Simulation summary

Formula & Space group & Case & Functional & Result \\
\hline
monoclinic InAsS & P2$_{1}$/m & - & vdW-DF-cx & calculated energy gap between occupied and unoccupied states 0.000 eV \\
monoclinic ordered In$_{0.625}$Al$_{0.375}$As & Pm & neutral vacant As site (Va$_{\mathrm{As}}$) (site 8 of 8), supercell of 32 atoms & DFT-PBEsol & calculated energy gap between occupied and unoccupied states 0.000 eV \\
In2Ga4P3Sb3 & P3m1 & Al substituting for Ga (next to 3 P and 1 Sb), 6.25% Al & HSE12s+SOC & calculated energy gap between occupied and unoccupied states 0.059 eV \\
orthorhombic chromium pentafluoride & Pbcm & vanadium on the Cr site, 1 out of 4 & hybrid DFT (HSE06) & calculated energy gap between occupied and unoccupied states 2.979 eV; cell spin magnetic moment 3 μB; maximum local spin moment 0.903 μB \\
rhombohedral Mn$_{3}$PtS$_{8}$ & R$\bar{3}$m & - & hybrid DFT (HSE06) & calculated energy gap between occupied and unoccupied states 0.138 eV; maximum local spin moment 3.536 μB \\
tetragonal HoBi$_{2}$O$_{4}$Cl & P4/mmm & Sc on the Ho site (Sc$_{\mathrm{Ho}}$), 1 out of 4 & hybrid DFT (HSE06) & calculated energy gap between occupied and unoccupied states 2.482 eV; cell spin magnetic moment 12 μB; maximum local spin moment 3.961 μB \\
Cd3STe2 & P1 & As substituting for Te (site 1 of 4), 1 in 8 & hybrid DFT (HSE06) & calculated energy gap between occupied and unoccupied states 0.000 eV \\
Lu4PtCd & F-43m & neutral Cd interstitial, 24-atom cell & DFT (r2SCAN) & calculated energy gap between occupied and unoccupied states 0.000 eV \\
trigonal ordered KHgAs$_{0.5}$Sb$_{0.5}$ & P3m1 & - & hybrid DFT (HSE06) & calculated energy gap between occupied and unoccupied states 0.048 eV \\
triclinic In$_{3}$Ga$_{4}$As$_{2}$Sb$_{5}$ & P1 & - & TM & calculated energy gap between occupied and unoccupied states 0.000 eV \\
orthorhombic In$_{4}$Al$_{2}$P$_{3}$As$_{3}$ & Pmm2 & neutral vacant As site (Va$_{\mathrm{As}}$) (site 1 of 3), supercell of 24 atoms & DFT (LDA) & calculated energy gap between occupied and unoccupied states 0.000 eV \\
orthorhombic ordered HgS$_{0.5}$Se$_{0.25}$Te$_{0.25}$ & Pmm2 & I on the Se site (I$_{\mathrm{Se}}$), 1 out of 4 & AM05 & calculated energy gap between occupied and unoccupied states 0.000 eV \\